First-principles data

| crystal | symmetry | system | functional | work function φ [eV] |
|---|---|---|---|---|
| CePtSi₂ | #63 | (150) surface plane | DFT-r2SCAN | 3.92 |
| Ca₃Au₂Bi | #164 | (011̄1) surface plane | r²SCAN+rVV10 | 3.05 |
| Hf₄BN₃ | #12 | (101) surface plane | DFT-r2SCAN | 2.70 |
| MoCoB₂ | #62 | (210) surface plane, without spin polarization | DFT-PBEsol | 4.99 |
| GdRu₃B₂ | #191 | (112̄1) surface plane | DFT-r2SCAN | 3.98 |
| Y₅Pt₂O₁₂ | #12 | (101̄) surface plane | DFT-r2SCAN | 4.05 |
| SrPd₄Si₂ | #65 | (010) surface plane | DFT-r2SCAN | 1.85 |
| Sc₄Zn | #12 | (110) surface plane | DFT-PBEsol | 3.52 |
| Sc4AsS3 | I4/mmm | (100) surface | DFT-r2SCAN | 2.95 |
| ScCo2Sn2 | Pmmn | (011) surface | DFT-r2SCAN | 3.51 |
| Hf₂IrGe | #11 | (101̄) surface plane | DFT-r2SCAN | 3.55 |
| Cr3Si-type Mo₃Pt | - | (111) surface plane | DFT-r2SCAN | 4.32 |
| Hf₆ON₂ | #162 | (101̄1) surface plane | DFT-r2SCAN | 3.11 |
| CrB-type YSi | - | (010) surface plane | DFT-r2SCAN | 2.32 |
| ScHf | #51 | (111) surface plane | DFT-r2SCAN | 3.56 |
| gamma-TiAl | P4/mmm | (100) surface | DFT-r2SCAN | 4.40 |
| Mg2Pd3Au | Cmmm | (151) surface | DFT-r2SCAN | 4.31 |
| SrPtIn4 | Cmcm | (010) surface | DFT-r2SCAN | 4.05 |
| Tc4FeAl5 | Pmmm | (015) surface | DFT-r2SCAN | 4.43 |
| MgFeCo | #74 | (001) surface plane | DFT-r2SCAN | 3.78 |
| Ni₅ZnAl₂ | #65 | (221) surface plane, without spin polarization | DFT-r2SCAN | 4.88 |
| ScZr2N2 | Immm | (001) surface | DFT-r2SCAN | 2.68 |
| ScIn2 | Cmmm | (151) surface | DFT-r2SCAN | 3.94 |
| TiCuSiAs | #129 | (111) surface plane | DFT-PBEsol | 4.49 |
| LaSnBi | Cmcm | (021) surface | r²SCAN+rVV10 | 4.35 |
| Tm₂CdGe₂ | #127 | (100) surface plane | DFT-r2SCAN | 4.12 |
| YAu2Zn3 | P6/mmm | (20-21) surface | DFT-r2SCAN | 3.96 |
| Zr₅Si₃B | #193 | (101̄1) surface plane | DFT-r2SCAN | 3.20 |
| Ti5BSb3 | P63/mcm | (21-30) surface | DFT-r2SCAN | 4.28 |
| AuPb | #194 | (101̄1) surface plane | DFT-r2SCAN | 3.87 |
| Dy₂Hg₃ | #11 | (103̄) surface plane | DFT-r2SCAN | 3.83 |
| Tb₅AsSe₅ | #12 | (010) surface plane | DFT-r2SCAN | 3.07 |